Simulation summary

SrPtCuAl5 (Imm2); r²SCAN+D3(BJ)-ATM+SOC; density of states within about 0.2 eV of the Fermi energy: 0.257 states/eV per atom
L12 NbRh<sub>3</sub>; HSE12+SOC; density of states within about 0.2 eV of the Fermi energy: 0.316 states/eV per atom; average electron speed at the Fermi level: 7.430 10⁵ m/s